Calculated properties

Q: What does PET-MAD-S 1.6 (machine-learned potential) give for BeSO4 (space group I-4) (at 4.5 GPa)?
A: The isotropic average of the lattice thermal conductivity tensor at room temperature is 22.77 W/m·K, the lattice contribution to the thermal conductivity normal to the c axis at room temperature is 22.21 W/m·K, the lattice thermal conductivity κ_L along c at room temperature is 23.89 W/m·K and the average κ_L at room temperature (isotopically pure) is 22.85 W/m·K.

Task: estimate the DFT (r2SCAN) result for Rb2MgCdAs2 (space group P-4m2).
Answer: enthalpy of formation -0.69 eV/atom

Task: estimate the DFT (r2SCAN) result for CdHgZn₆Te₈ (space group No. 156).
Answer: enthalpy of formation -0.50 eV/atom

Q: What does hybrid DFT (HSE06) give for AgCu₂Al (space group No. 40) (remark: doubtful: it includes the strain energy of another functional's geometry)?
A: The enthalpy of formation is -0.08 eV/atom.